Simulation summary

At the SevenNet-l3i5 (machine-learned potential) level, TaNbPt (Fmmm) (remark: doubtful: it relaxed to a cell whose proportions differ from the given one's by over 8%) shows a heat of formation of -0.40 eV per atom.